According to r2SCAN+rVV10, the reaction B-N + NH3 → B-NH2 + H-N of one molecule with one B-N bond in amorphous SiBCN with 8% H (modelled as Si28B24N54C8H10) (at one 1.51 Å bond picked for a low product, with the attacked B bonded to 3 N, and the leaving N to 1 B and 2 Si at angles of 96° and 105° to the bond, at the transition state) (remark: the glass is a bond-switching model; other bonds change too; the search may have missed a lower form) has a Bader effective charge of the B being attacked of 2.14 e, a Bader charge on the leaving N atom of -2.11 e, an AIM charge on the nitrogen atom from the reactant molecule of -1.53 e and a Bader charge on the transferred H atom of 0.47 e.